crystal & symmetry & method & remark & result \\
\hline
cubic Nb$_2$Mn$_{21}$C$_6$ (niobium manganese carbide) & Fm-3m & DFT (r2SCAN) & - & Nb 4d partial density of states at the Fermi level per eV per Nb atom 0.48; Mn 3d partial density of states at the Fermi level per eV per Mn atom 0.65; C 2p partial density of states at the Fermi level per eV per C atom 0.12 \\
monoclinic Ca$_2$RhVO$_6$ (calcium rhodium vanadium oxide) & P2$_1$/c & r2SCAN shifted to the HSE06 gap & - & long-wavelength refractive index 2.95; ion-clamped dielectric constant 8.71; real part of the complex refractive index at 589 nm 3.83; optical anisotropy Δn in the long-wavelength limit 0.064; optical anisotropy Δn (589 nm) 0.234; direct optical absorption onset E$_{onset}$ at 1 μm⁻¹ 1.89 eV \\
PaIO6 & R-3 & DFT (r2SCAN) & - & number of 6d electrons per protactinium atom in filled states 1.6; protactinium 6d band centre (filled states only, valence band top at zero) -3.25 eV; number of 5f electrons per protactinium atom in filled states 1.5; protactinium 5f band centre (filled states only, valence band top at zero) -1.99 eV; number of 5p electrons per iodine atom in filled states 1.3; iodine 5p band centre (filled states only, valence band top at zero) -5.98 eV \\
orthorhombic La$_2$LuO$_7$Sb & Imma & DFT (r2SCAN) & - & ⟨q$_{Bader}$⟩(La) 2.17 e; ⟨q$_{Bader}$⟩(Lu) 2.22 e; ⟨q$_{Bader}$⟩(Sb) 3.06 e; ⟨q$_{Bader}$⟩(O) -1.37 e \\
rhombohedral Bi$_6$FO$_8$ & R-3 & DFT (r2SCAN) & - & ⟨q$_{Bader}$⟩(Bi) 1.81 e; ⟨q$_{Bader}$⟩(O) -1.25 e; ⟨q$_{Bader}$⟩(F) -0.86 e \\
orthorhombic CaAuSi (calcium gold silicide) & Imm2 & DFT (r2SCAN) & - & average interband ε₂ between 800 and 2500 nm 15 \\
triclinic FeH$_{10}$C$_8$O$_{12}$ & P-1 & hybrid DFT (HSE06) & - & calculated E$_{gap}$ 2.84 eV \\
triclinic NbP$_2$Se$_6$ & P1 & r2SCAN+rVV10 & - & magnetic moment on the niobium atom 0.62 μ_B \\
Li$_2$O$_4$W-IV & C2/c & DFT (r2SCAN) & - & elastic constant C$_{44}$ 38.7 GPa; elastic constant C$_{55}$ 22.1 GPa; elastic constant C$_{66}$ 9.9 GPa; elastic constant C$_{15}$ 7.5 GPa; elastic constant C$_{25}$ 1.5 GPa; elastic constant C$_{35}$ -2.0 GPa \\
tetragonal H$_2$Ra$_2$Te & I4/mmm & r2SCAN+rVV10 & - & convex hull distance ΔE$_{hull}$ 0.0 meV per atom; atomization energy per atom 3.25 eV/atom; mass density 6.67 g/cm3; formation energy with SOC -1.144 eV/atom \\
monoclinic Ru$_2$Rh$_3$Pt$_4$ intermetallic & C2/m & DFT (r2SCAN) & - & average volume per atom 14.4 A^3/atom \\
orthorhombic Ba$_8$RhPd$_2$Pt intermetallic & Cmmm & DFT (r2SCAN) & - & spectral width of the indefinite-permittivity range 0.00 eV; average interband ε₂ between 800 and 2500 nm 21 \\
C22H36CuN6O12 & P-1 & r2SCAN+rVV10 & - & net spin moment 0.01 μB/atom \\
trigonal Ca$_3$Mg$_2$Cu$_2$Sb$_4$ (calcium magnesium copper antimonide) & P-3m1 & r2SCAN+rVV10 & - & band gap pressure coefficient -25.5 meV/GPa; calculated V(dE_g/dV) 1.30 eV; calculated V(∂E$_g$^dir/∂V) -1.51 eV; bulk modulus B 50.9 GPa \\
rhombohedral Bi$_2$FeAlO$_6$ (bismuth iron aluminum oxide) & R3 & r2SCAN+U shifted to the HSE06 gap & - & real part of the refractive index at 589 nm with the electric field perpendicular to c 2.47; refractive index along the c axis at 589 nm 2.39 \\
monoclinic FrCl$_4$ (francium chloride) & P2$_1$/c & r2SCAN+rVV10 & - & convex hull distance ΔE$_{hull}$ 14 meV per atom; mass density 3.75 g/cm3; formation energy with SOC -1.074 eV/atom \\
monoclinic Ca$_4$RhIn intermetallic & C2/c & DFT (r2SCAN) & elastically unstable & elastic constant C$_{46}$ 4.1 GPa \\
rhombohedral Ba$_2$IrCuGa$_6$ intermetallic & R-3m & DFT (r2SCAN) & metallic, and in good metals electrons carry most of the heat & K/G 2.28; longitudinal sound velocity 3.97 km/s; shear sound velocity 2.09 km/s; mean sound velocity v$_m$ 2.34 km/s; characteristic Debye temperature Θ 248 K; κ$_L$,min 0.58 W/m-K \\
BaCaFe4O7 & Cc & r2SCAN+U & - & Ba-site V$_{zz}$ -11.1 ×10²¹ V/m²; EFG asymmetry (Ba) 0.89; absolute value of the nuclear quadrupole coupling constant of barium 63.6 MHz; highest pure quadrupole resonance frequency of barium 35.8 MHz; Ca-site V$_{zz}$ 1.63 ×10²¹ V/m²; EFG asymmetry (Ca) 0.49 \\
Cu2Ga2Te3S & C2 & r2SCAN+rVV10 & - & m$_e$* 0.13 m_0 \\
trigonal Cs$_3$Mg$_2$PuBr$_9$ (cesium magnesium plutonium bromide) & P-3m1 & r2SCAN+rVV10 & - & magnetization 0.14 T; spin polarisation P(E$_F$) 90 % \\
hexagonal Ni$_2$TiSn intermetallic & P6$_3$/mmc & DFT (r2SCAN) & - & L* 79; CIELAB a* (+ red, − green) 0.00; b* value 1; metric chroma C*$_{ab}$ 1 \\
monoclinic CaIn$_6$Bi$_2$ intermetallic & C2/m & r2SCAN+rVV10 & - & calculated E$_{gap}$ 0.00 eV \\
trigonal AgAlS$_2$ (silver aluminum sulfide) & P3m1 & DFT (r2SCAN) & - & DOS effective mass m$_d$* of the conduction band 0.31 m_0; conduction band effective density of states N$_c$ at 300 K 4.3e+18 per cm³; energy separation to the next conduction band 2.92 eV; effective mass (holes) 0.93 m_0; m$_{dh}$* 3.7 m_0; 300 K effective density of valence-band states N$_V$ 1.8e+20 per cm³ \\
triclinic Ni$_3$Pt$_2$ intermetallic & P-1 & DFT (r2SCAN) & - & N(E$_F$) with SOC 0.95 per eV per atom; cohesive energy including spin-orbit coupling 4.87 eV/atom \\
monoclinic Rb$_2$Ho$_2$PaSe$_6$ (rubidium holmium protactinium selenide) & C2/m & r2SCAN+rVV10 & - & non-4f contribution to the total magnetic moment 1 μB per formula unit; μ₀M (excl. 4f moments) 0.032 T \\
VOI & Pmmn & r2SCAN+U+rVV10 & - & convex hull distance ΔE$_{hull}$ 72 meV per atom; mass density 5.19 g/cm3; formation energy with SOC -1.584 eV/atom \\
cubic U$_4$Tc$_7$Si$_6$ (uranium technetium silicide) & Im-3m & DFT (r2SCAN) & - & bulk modulus 183 GPa \\
NiPt2Te6 & C2/m & r2SCAN+rVV10 & - & L* 77; CIELAB a* (+ red, − green) 0.00; b* value 1; metric chroma C*$_{ab}$ 1 \\
monoclinic Pd$_7$Sb$_3$ (palladium antimonide) & C2/m & DFT (r2SCAN) & - & Pd 4d partial density of states at the Fermi level per eV per Pd atom 0.31; Sb 5s partial density of states at the Fermi level per eV per Sb atom 0.12; Sb 5p partial density of states at the Fermi level per eV per Sb atom 0.47 \\
HfZn4 & Imma & DFT (r2SCAN) & - & ΔH$_f$ -0.18 eV/atom \\
tetragonal MnPd$_{14}$Bi intermetallic & P4/mmm & DFT (r2SCAN) & - & Drude plasma energy ħΩ_p 3.56 eV; rms Fermi velocity ⟨v_F²⟩^(1/2) 2.66 ×10⁵ m/s; product of resistivity and mean free path 11.9 ×10⁻¹⁶ Ω m²; lowest plasma frequency ω$_p$ 3.29 eV; largest intraband plasma frequency 3.69 eV; ρ × λ (best axis) 11.3 ×10⁻¹⁶ Ω m² \\